CaBiS2Br (space group C2/m), (110) surface, 7.7 Å film / DFT (LDA) / ionisation energy 6.22 eV